DFT results

Calculations on dicalcium plumbide (No. 62) (temperature: 600) with derived from AMSET without the carriers' screening of phonons (r²SCAN's bands fitted to HSE06's, with spin-orbit coupling), and from the phonons' Boltzmann equation (r²SCAN) yield a peak n-type ZT at 600 K with the calculated lattice thermal conductivity of 1.18.